Calculated properties

At the r2SCAN ΔSCF level, an In atom (with a share of the trapped electrons; neighbours O at 2.15, 2.25 and 2.48 Å; nearest metal Zn at 2.71 Å; 2.31 Å from the defect) at an O vacancy holding one H (charge -1; as H on metal; the missing O was bonded to 2 In and 2 Zn; nearest metals Zn at 1.8 Å, Zn at 2.0 Å, In at 2.3 Å, In at 2.7 Å and Zn at 3.4 Å) in amorphous In-Zn oxide (In:Zn = 1:5) (remark: not checked against measurements; a learned potential made the glass; it may ionize in a larger cell; metals trap two of the electrons, and in HSE06 such forms are almost never as stable as charge +1; without the cell's charged background, about 0.2 eV higher per unit of positive charge) shows an In 3d chemical shift in binding energy, referenced to the average of all In sites in the defect-free film of -0.77 eV.
At the r2SCAN ΔSCF level, an In atom (with a share of the trapped electrons; neighbours O at 2.20, 2.26, 2.35, 2.48 and 2.64 Å; nearest metal In at 3.08 Å; 2.53 Å from the defect) at interstitial H (charge -1; as a hydroxyl; nearest metals Ga at 2.3 Å, Ga at 2.5 Å, In at 2.5 Å, Ga at 2.9 Å and In at 3.0 Å) in a-InGaO (In:Ga = 1:2) (remark: not checked against measurements; a learned potential made the glass; metals trap two of the electrons, and in HSE06 such forms are almost never as stable as charge +1; includes a lasting rearrangement of the glass; without the cell's charged background, about 0.2 eV higher per unit of positive charge) shows an In 3d chemical shift in binding energy, referenced to the average of all In sites in the defect-free film of -0.40 eV.
At the HSE06 ΔSCF on r2SCAN geometries level, an In atom (with a share of the trapped electrons; neighbours O at 2.15, 2.21 and 2.22 Å; nearest metal Ga at 2.69 Å; 3.52 Å from the defect) at interstitial H (charge -1; as a hydroxyl; nearest metals Ga at 2.6 Å, Ga at 2.6 Å, In at 2.6 Å, Ga at 2.6 Å and In at 2.7 Å) in amorphous indium gallium zinc oxide with an atomic ratio of In:Ga:Zn = 3:2:1 (remark: not checked against measurements; a learned potential made the glass; it may ionize in a larger cell; metals trap two of the electrons, and in HSE06 such forms are almost never as stable as charge +1; without the cell's charged background, about 0.2 eV higher per unit of positive charge) shows an In 3d chemical shift in binding energy, referenced to the average of all In sites in the defect-free film of -0.41 eV.
According to HSE06 ΔSCF on r2SCAN geometries, an In atom (with a share of the trapped electrons; neighbours O at 2.07, 2.12, 2.17, 2.22 and 2.46 Å; nearest metal In at 2.82 Å; 2.6 Å from the defect) at an O vacancy (charge 0; the missing O was bonded to 2 In, 1 Ga and 1 Zn; nearest metals Ga at 2.2 Å, Zn at 2.2 Å, In at 2.3 Å, In at 2.6 Å and In at 3.0 Å) in amorphous In-Ga-Zn oxide (In:Ga:Zn = 2:1:1) (remark: not checked against measurements; a learned potential made the glass; includes a lasting rearrangement of the glass) has an In 3d chemical shift in binding energy, referenced to the average of all In sites in the defect-free film of -0.49 eV.
At the r2SCAN ΔSCF level, an In atom (with a share of the trapped electrons; neighbours O at 2.07, 2.16, 2.23 and 2.24 Å; nearest metal In at 2.91 Å; 1.88 Å from the defect) at an O vacancy with one H 2.5 Å away (charge -1; as H on metal; the missing O was bonded to 4 In; the metals nearest to the vacant site are In at 1.6 Å, In at 1.9 Å, In at 2.4 Å, In at 2.6 Å and Zn at 3.6 Å) in a-InZnO (In:Zn = 2:1) (remark: not checked against measurements; a learned potential made the glass; it may ionize in a larger cell; metals trap two of the electrons, and in HSE06 such forms are almost never as stable as charge +1; without the cell's charged background, about 0.2 eV higher per unit of positive charge) shows an In 3d chemical shift in binding energy, referenced to the average of all In sites in the defect-free film of -0.36 eV.
At the r2SCAN ΔSCF level, the In-Al pair (In_Ga–Al_Ga) in wurtzite gallium nitride (charge 0, atom: In with 4 N at 2.11 Å, part of the defect) (remark: such values missed their lab check, which had only other elements) shows an In 3d BE shift referenced to the indium-on-gallium defect with charge 0 of 0.02 eV, an In 3d initial-state CLS vs. In_Ga (q = 0) of 0.01 eV and a final-state component of the In 3d CLS (vs. In_Ga with q = 0) of 0.01 eV.
According to HSE06 ΔSCF on r2SCAN geometries, an In atom (with a share of the trapped electrons; neighbours O at 2.06, 2.09 and 2.13 Å; nearest metal Zn at 2.76 Å; 1.78 Å from the defect) at an O vacancy (charge 0; the missing O was bonded to 1 In and 2 Zn; nearest metals Zn at 1.6 Å, Zn at 1.7 Å, In at 1.8 Å, Zn at 2.8 Å and In at 3.0 Å) in amorphous indium gallium zinc oxide with an atomic ratio of In:Ga:Zn = 1:1:4 (remark: not checked against measurements; a learned potential made the glass) has an In 3d chemical shift in binding energy, referenced to the average of all In sites in the defect-free film of -0.54 eV.
At the LAK ΔSCF on r2SCAN geometries level, an In atom (neighbours O at 2.05, 2.11, 2.14, 2.22 and 2.23 Å; nearest metal In at 3.22 Å; 2.34 Å from the defect) at an O vacancy (charge +2; the missing O was bonded to 4 In; nearest metals In at 2.2 Å, In at 2.3 Å, In at 2.3 Å, In at 2.5 Å and In at 3.6 Å) in amorphous In-Ga oxide (In:Ga = 2:1) (remark: not checked against measurements; a learned potential made the glass; without the cell's charged background, about 0.2 eV higher per unit of positive charge) shows an In 3d chemical shift in binding energy, referenced to the average of all In sites in the defect-free film of 0.38 eV.
At the HSE06 ΔSCF on r2SCAN geometries level, an In atom (with a share of the trapped electrons; neighbours O at 2.17, 2.20 and 2.36 Å; nearest metal Zn at 2.91 Å; 2.06 Å from the defect) at an O vacancy holding one H (charge -1; as H on metal; the missing O was bonded to 2 In and 2 Zn; nearest metals Zn at 1.7 Å, Zn at 2.0 Å, In at 2.1 Å, In at 2.1 Å and In at 3.1 Å) in amorphous indium gallium zinc oxide with an atomic ratio of In:Ga:Zn = 1:1:2 (remark: not checked against measurements; a learned potential made the glass; it may ionize in a larger cell; metals trap two of the electrons, and in HSE06 such forms are almost never as stable as charge +1; without the cell's charged background, about 0.2 eV higher per unit of positive charge) shows an In 3d chemical shift in binding energy, referenced to the average of all In sites in the defect-free film of -0.60 eV.
At the LAK ΔSCF on r2SCAN geometries level, an In atom (with a share of the trapped electrons; neighbours O at 2.11, 2.17, 2.17 and 2.62 Å; nearest metal In at 2.78 Å; 3.29 Å from the defect) at interstitial H (charge -1; as a hydroxyl; nearest metals In at 2.7 Å, In at 2.7 Å, In at 2.9 Å, In at 3.3 Å and In at 3.3 Å) in amorphous In-Zn oxide (In:Zn = 5:1) (remark: not checked against measurements; a learned potential made the glass; metals trap two of the electrons, and in HSE06 such forms are almost never as stable as charge +1; includes a lasting rearrangement of the glass; without the cell's charged background, about 0.2 eV higher per unit of positive charge) shows an In 3d chemical shift in binding energy, referenced to the average of all In sites in the defect-free film of -0.36 eV.
At the PBEsol ΔSCF on HSE06 geometries level, an In atom (bonded to 1 H at 1.80 Å and 4 O at 2.11 to 2.17 Å; bonded to the added H; 1.8 Å into the amorphous InGaZn4O7 from the interface) at an O vacancy with added 2 H (charge +2; 1.4 Å into the amorphous InGaZn4O7 from the interface) in a stack of a-HfO₂/a-InGaZn₄O₇ stack (remark: atoms' shifts narrowly missed their lab check; one small model of the interface; includes a wider rearrangement of the stack; atoms move off their sites) shows an In 3d binding energy shift relative to the average inside the defect-free amorphous InGaZn₄O₇ of -0.19 eV, an initial-state term of the In 3d XPS chemical shift, measured from the mean peak position within the amorphous InGaZn₄O₇ layer of the model without the defect of -0.08 eV and a core-hole screening part of the indium 3d XPS peak shift from the mean position inside the defect-free amorphous InGaZn₄O₇ layer of -0.11 eV.
At the HSE06 ΔSCF on r2SCAN geometries level, a random atom in a-InZnO (In:Zn = 1:1) (defect-free) (remark: not checked against measurements; a learned potential made the glass) shows an In 3d XPS binding-energy shift from the element's mean in the defect-free film (14-site average) of 0.08 eV, a minimum ΔE_B(In 3d) over 14 sites, referenced to the mean for In in the defect-free film of -0.27 eV, a highest In 3d core-level shift among 14 sites, relative to the mean In 3d binding energy of the defect-free film of 0.63 eV, a site-to-site variation (1σ) in the In 3d core-level shift across 14 sites of 0.31 eV, a ΔE_B(In 3d) relative to the In average in the defect-free film (mean of the 7 sites coordinated to 5 O) of -0.05 eV and a ΔE_B(In 3d) relative to the In average in the defect-free film (mean of the 7 sites coordinated to 6 O) of 0.20 eV.
According to HSE06 ΔSCF on r2SCAN geometries, an In atom (neighbours O at 2.09, 2.14, 2.21, 2.24 and 2.28 Å; H at 1.84 Å; nearest metal Ga at 3.09 Å; 1.84 Å from the defect) at an O vacancy holding two H (charge 0; as two H on metals; the missing O was bonded to 3 In and 1 Ga; nearest metals In at 2.1 Å, Ga at 2.2 Å, In at 2.3 Å, In at 2.4 Å and In at 3.3 Å) in amorphous In-Ga oxide (In:Ga = 3:1) (remark: not checked against measurements; a learned potential made the glass) has an In 3d chemical shift in binding energy, referenced to the average of all In sites in the defect-free film of -0.35 eV.
According to r2SCAN ΔSCF, an In atom (neighbours O at 2.13, 2.14, 2.14, 2.23 and 2.27 Å; nearest metal Ga at 3.02 Å; 2.33 Å from the defect) at an O vacancy (charge +2; the missing O was bonded to 2 In and 1 Ga; nearest metals In at 2.3 Å, Ga at 2.6 Å, In at 2.8 Å, Zn at 3.0 Å and In at 3.8 Å) in amorphous indium gallium zinc oxide with an atomic ratio of In:Ga:Zn = 4:1:1 (remark: not checked against measurements; a learned potential made the glass; without the cell's charged background, about 0.2 eV higher per unit of positive charge) has an In 3d chemical shift in binding energy, referenced to the average of all In sites in the defect-free film of 0.89 eV.
At the PBEsol ΔSCF on HSE06 geometries level, an In atom (bonded to 6 O at 2.05 to 2.35 Å; 3.6 Å from the defect's centre; 2.4 Å into the amorphous InGa3Zn2O8 from the interface) at an O vacancy with added 2 H (charge +4; 1.0 Å into the amorphous HfO2 from the interface) in a stack of amorphous HfO2 on amorphous InGa3Zn2O8 (remark: atoms' shifts narrowly missed their lab check; one small model of the interface; includes a wider rearrangement of the stack; the passivant doesn't stay bonded at the defect) shows an In 3d core-level shift relative to the same atom in the defect-free structure of 0.48 eV, an initial-state part of the defect-induced In 3d BE shift (same atom, with vs. without the defect) of 0.43 eV and a screening part of the defect-induced In 3d core-level shift (same atom, with vs. without the defect) of 0.05 eV.
At the HSE06 ΔSCF on r2SCAN geometries level, the vacancy-N pair (V_In–N_P) in zinc-blende indium phosphide (charge -3, atom: In with 1 N at 2.12 Å and 3 P at 2.61 to 2.62 Å, 2.1 Å from the defect) (remark: such values missed their lab check, which had only other elements; one k-point can split like atoms by about 0.3 eV) shows an In 3d binding energy shift with respect to the pristine bulk of -0.88 eV.
According to r2SCAN ΔSCF on HSE06 geometries, an In atom (bonded to 6 O at 2.11 to 2.32 Å; 4.3 Å from the defect's centre; 2.1 Å into the amorphous In2O3 from the interface) at an In vacancy with added 3 H (charge +6; 3.0 Å into the amorphous In2O3 from the interface) in a stack of amorphous HfO2 on amorphous In2O3 (remark: atoms' shifts narrowly missed their lab check; one small model of the interface; includes a wider rearrangement of the stack; an unsure alignment) has an In 3d binding energy shift relative to the average inside the defect-free amorphous In₂O₃ of 0.53 eV.
According to LAK ΔSCF on r2SCAN geometries, an In atom (neighbours O at 2.03, 2.15, 2.16, 2.18, 2.32 and 2.34 Å; nearest metal Ga at 2.97 Å; 2.87 Å from the defect) at interstitial H (charge +1; as a hydroxyl; nearest metals Ga at 2.2 Å, Zn at 2.4 Å, Ga at 2.7 Å, In at 2.8 Å and In at 2.9 Å) in amorphous indium gallium zinc oxide with an atomic ratio of In:Ga:Zn = 1:4:1 (remark: not checked against measurements; a learned potential made the glass; without the cell's charged background, about 0.2 eV higher per unit of positive charge) has an In 3d chemical shift in binding energy, referenced to the average of all In sites in the defect-free film of 0.03 eV.
At the LAK ΔSCF on r2SCAN geometries level, an In atom (with a share of the trapped electrons; neighbours O at 2.23, 2.25, 2.28, 2.28 and 2.39 Å; nearest metal Ga at 2.65 Å; 2.62 Å from the defect) at interstitial H (charge -1; as a hydroxyl; nearest metals Ga at 2.4 Å, In at 2.5 Å, In at 2.6 Å, Ga at 2.9 Å and In at 3.1 Å) in amorphous indium gallium zinc oxide with an atomic ratio of In:Ga:Zn = 3:1:1 (remark: not checked against measurements; a learned potential made the glass; it may ionize in a larger cell; metals trap two of the electrons, and in HSE06 such forms are almost never as stable as charge +1; includes a lasting rearrangement of the glass; without the cell's charged background, about 0.2 eV higher per unit of positive charge) shows an In 3d chemical shift in binding energy, referenced to the average of all In sites in the defect-free film of -0.42 eV.
At the HSE06 ΔSCF on r2SCAN geometries level, an In atom (neighbours O at 2.17, 2.20, 2.21, 2.29 and 2.31 Å; H at 1.81 Å; nearest metal In at 3.36 Å; 1.81 Å from the defect) at interstitial H (charge -1; as H on metal; nearest metals In at 1.8 Å, In at 2.6 Å, In at 2.9 Å, In at 3.0 Å and In at 3.1 Å) in amorphous indium gallium zinc oxide with an atomic ratio of In:Ga:Zn = 10:1:1 (remark: not checked against measurements; a learned potential made the glass; the structure isn't a minimum in HSE06; usually not the lowest form at this charge; without the cell's charged background, about 0.2 eV higher per unit of positive charge) shows an In 3d chemical shift in binding energy, referenced to the average of all In sites in the defect-free film of -0.43 eV.
At the r2SCAN ΔSCF level, an In atom (with a share of the trapped electrons; neighbours O at 2.18, 2.48 and 2.50 Å; nearest metal Zn at 3.24 Å; 2.26 Å from the defect) at an O vacancy holding two H (charge 0; as one H on metal and a hydroxyl; the missing O was bonded to 3 In; nearest metals In at 2.0 Å, In at 2.2 Å, In at 2.3 Å, Zn at 3.0 Å and In at 3.2 Å) in am-InGaZnO₄ (remark: not checked against measurements; a learned potential made the glass; includes a lasting rearrangement of the glass) shows an In 3d chemical shift in binding energy, referenced to the average of all In sites in the defect-free film of -0.48 eV.
According to LAK ΔSCF on r2SCAN geometries, an In atom (with a share of the trapped electrons; neighbours O at 2.08, 2.12, 2.19, 2.20 and 2.34 Å; nearest metal Ga at 3.07 Å; 2.19 Å from the defect) at an O vacancy with one H 4.4 Å away (charge -1; as H on metal; the missing O was bonded to 3 In; the metals nearest to the vacant site are In at 1.5 Å, In at 2.2 Å, Ga at 2.5 Å, In at 2.7 Å and In at 3.5 Å) in amorphous In-Ga-Zn oxide (In:Ga:Zn = 3:1:2) (remark: not checked against measurements; a learned potential made the glass; it may ionize in a larger cell; metals trap two of the electrons, and in HSE06 such forms are almost never as stable as charge +1; includes a lasting rearrangement of the glass; without the cell's charged background, about 0.2 eV higher per unit of positive charge) has an In 3d chemical shift in binding energy, referenced to the average of all In sites in the defect-free film of -0.23 eV.
According to LAK ΔSCF on r2SCAN geometries, an In atom (neighbours O at 2.10, 2.13, 2.13 and 2.16 Å; H at 1.89 Å; nearest metal In at 3.25 Å; 1.89 Å from the defect) at an O vacancy holding one H (charge -1; as H on metal; the missing O was bonded to 3 In; nearest metals In at 1.8 Å, In at 2.3 Å, In at 2.5 Å, Zn at 2.9 Å and Ga at 3.0 Å) in amorphous indium gallium zinc oxide with an atomic ratio of In:Ga:Zn = 2:3:1 (remark: not checked against measurements; a learned potential made the glass; metals trap two of the electrons, and in HSE06 such forms are almost never as stable as charge +1; without the cell's charged background, about 0.2 eV higher per unit of positive charge) has an In 3d chemical shift in binding energy, referenced to the average of all In sites in the defect-free film of 0.25 eV.
According to r2SCAN ΔSCF, the H-In pair (Hᵢ–In_Cd) in zinc-blende cadmium telluride in F4̄3m (charge 0, atom: In with 1 H at 1.78 Å and 4 Te at 2.83 to 3.57 Å, part of the defect) (remark: such values missed their lab check, which had only other elements) has an In 3d BE shift referenced to the indium-on-cadmium defect with charge +1 of -0.81 eV, an In 3d initial-state CLS vs. In_Cd (q = +1) of -0.83 eV and a final-state component of the In 3d CLS (vs. In_Cd with q = +1) of 0.02 eV.
According to r2SCAN ΔSCF, an In atom (with a share of the trapped electrons; neighbours O at 2.24, 2.25, 2.29, 2.31 and 2.61 Å; nearest metal Ga at 3.15 Å; 1.74 Å from the defect) at an O vacancy (charge 0; the missing O was bonded to 3 In and 1 Ga; nearest metals In at 1.7 Å, In at 2.0 Å, In at 2.4 Å, Ga at 2.4 Å and Ga at 3.4 Å) in a-InGaO (In:Ga = 1:1) (remark: not checked against measurements; a learned potential made the glass) has an In 3d chemical shift in binding energy, referenced to the average of all In sites in the defect-free film of -0.62 eV.
At the r2SCAN ΔSCF on HSE06 geometries level, an In atom (bonded to 4 O at 2.07 to 2.25 Å; 2.3 Å from the defect's centre; 5.9 Å into the amorphous InGaZnO4 from the other interface) at an O vacancy (charge +2; 6.4 Å into the amorphous InGaZnO4 from the interface) in a stack of a-Al₂O₃/a-InGaZnO₄ stack (remark: atoms' shifts narrowly missed their lab check; one small model of the interface; includes a wider rearrangement of the stack; atoms move off their sites; the defect has rebonded away from its first site) shows an In 3d binding energy shift relative to the average inside the defect-free amorphous InGaZnO₄ of 0.87 eV.
According to PBEsol ΔSCF on r2SCAN geometries, the vacancy-In pair (V_Zn–In_Zn) in cubic zinc selenide (charge -1, atom: In with 4 Se at 2.53 to 2.62 Å, part of the defect) (remark: such values missed their lab check, which had only other elements) has an In 3d BE shift referenced to the indium-on-zinc defect with charge +1 of -0.73 eV.
At the HSE06 ΔSCF on r2SCAN geometries level, an In atom (with a share of the trapped electrons; neighbours O at 2.06, 2.09 and 2.31 Å; nearest metal Zn at 2.56 Å; 3.11 Å from the defect) at interstitial H (charge -1; as a hydroxyl; nearest metals Zn at 2.5 Å, Zn at 2.7 Å, In at 2.8 Å, Zn at 2.8 Å and In at 3.1 Å) in a-InZnO (In:Zn = 1:2) (remark: not checked against measurements; a learned potential made the glass; it may ionize in a larger cell; metals trap two of the electrons, and in HSE06 such forms are almost never as stable as charge +1; includes a lasting rearrangement of the glass; without the cell's charged background, about 0.2 eV higher per unit of positive charge) shows an In 3d chemical shift in binding energy, referenced to the average of all In sites in the defect-free film of -1.00 eV.
At the HSE06 ΔSCF level, an In atom (bonded to 6 O at 2.05 to 2.33 Å; 4.0 Å from the defect's centre; 1.7 Å into the amorphous InGaZnO4 from the interface) at N on O's site with added H (charge +5; spin moment 1 μB; 0.9 Å into the amorphous InGaZnO4 from the interface) in a stack of model 2 of the amorphous SiO₂/amorphous InGaZnO₄ heterostructure (remark: atoms' shifts narrowly missed their lab check; one small model of the interface; the mean of any spin-split line; includes a wider rearrangement of the stack; an unsure alignment; atoms move off their sites) shows an In 3d binding energy shift relative to the average inside the defect-free amorphous InGaZnO₄ of 1.33 eV.
At the HSE06 ΔSCF level, an In atom (bonded to 6 O at 2.12 to 2.47 Å; bonded to the added O; 0.5 Å into the amorphous InGaZn4O7 from the interface) at interstitial O (charge -2; 0.3 Å into the amorphous Al2O3 from the interface) in a stack of a-Al₂O₃/a-InGaZn₄O₇ stack (remark: atoms' shifts narrowly missed their lab check; one small model of the interface; includes a wider rearrangement of the stack; atoms move off their sites) shows an In 3d core-level shift relative to the same atom in the defect-free structure of -0.28 eV.
According to HSE06 ΔSCF, an In atom (bonded to 5 O at 2.06 to 2.31 Å and 1 F at 2.27 Å; bonded to the added F; 6.6 Å into the amorphous In3GaZn2O8 from the other interface) at an O vacancy with added 2 F (charge 0; 6.6 Å into the amorphous In3GaZn2O8 from the interface) in a stack of a-Al₂O₃/a-In₃GaZn₂O₈ stack (remark: atoms' shifts narrowly missed their lab check; one small model of the interface; includes a wider rearrangement of the stack) has an In 3d binding energy shift relative to the average inside the defect-free amorphous In₃GaZn₂O₈ of 0.04 eV.
According to HSE06 ΔSCF on r2SCAN geometries, an In atom (neighbours O at 2.07, 2.11, 2.12, 2.22 and 2.52 Å; nearest metal Zn at 3.02 Å; 3.57 Å from the defect) at an O vacancy (charge +2; the missing O was bonded to 3 In and 1 Zn; nearest metals In at 2.1 Å, In at 2.4 Å, In at 2.7 Å, Zn at 2.8 Å and Zn at 3.4 Å) in amorphous In-Ga-Zn oxide (In:Ga:Zn = 2:1:3) (remark: not checked against measurements; a learned potential made the glass; includes a lasting rearrangement of the glass; without the cell's charged background, about 0.2 eV higher per unit of positive charge) has an In 3d chemical shift in binding energy, referenced to the average of all In sites in the defect-free film of 0.48 eV.